HSE06 predicts that AgBBr4 (I-4) has a calculated least direct gap of 4.94 eV.
HSE06 gives Ba2Mn2Zn2As2Te3 (No. 119) a calculated least direct gap of 1.32 eV and a calculated band gap with spin-orbit coupling of 1.20 eV.
r2SCAN gives BeB2O4 (No. 7) a calculated least direct gap of 9.21 eV.
r2SCAN gives BaIn2ZrSe6 (No. 5) a calculated least direct gap of 1.27 eV.
r2SCAN gives SrBi2SiO6 (No. 36) a calculated least direct gap of 3.04 eV.
r2SCAN+rVV10 gives HoCCl6 (No. 12) (remark: 4f levels left out) a calculated least direct gap of 4.49 eV.
HSE06 predicts that K3Mg3Mn2Zn7P9 (No. 156) has a calculated least direct gap of 1.14 eV.
r2SCAN+U predicts that CuFeRh4O8 (F-43m) has a calculated least direct gap of 0.82 eV.
HSE06 gives Ga2V2S5 (No. 164) a calculated least direct gap of 1.62 eV.
r2SCAN+rVV10 predicts that beryllium molybdate (No. 147) (spin-unpolarized) has a calculated least direct gap of 4.30 eV.
HSE06 predicts that NaAgSn2F10·2H2O (No. 12) has a calculated least direct gap of 4.28 eV and a calculated band gap with spin-orbit coupling of 4.22 eV.
r2SCAN+rVV10 gives ZnCl2 (R-3m) a calculated least direct gap of 5.01 eV.
r2SCAN+rVV10 gives BeP (No. 136) a calculated least direct gap of 1.73 eV.
r2SCAN+rVV10 predicts that Mg2CoSe3 (No. 166) has a calculated least direct gap of 0.64 eV.
HSE06 predicts that ThAgSbO (No. 129) has a calculated least direct gap of 0.33 eV.
HSE06 gives NaLi3Sr2S4 (No. 156) a calculated least direct gap of 4.34 eV.